Simulation summary

Hf2ZrRuN4 [Pmmm] | SCAN | electronic density of states near the Fermi level (within about 0.2 eV) 0.334 states/eV per atom
PtNi2Al3 [Fmm2], -2.4% uniaxial strain along [100] | DFT-r2SCAN | electronic density of states near the Fermi level (within about 0.2 eV) 0.389 states/eV per atom | strain energy per atom 5.960 meV/atom | uniaxial stress (tension positive) -5.895 GPa
Zr2SSe2Te [Cm] | PBE+D3(BJ) (remark: doubtful) | electronic density of states near the Fermi level (within about 0.2 eV) 0.125 states/eV per atom
Ag2Cu2PF [P4mm] | DFT (LDA) | electronic density of states near the Fermi level (within about 0.2 eV) 0.102 states/eV per atom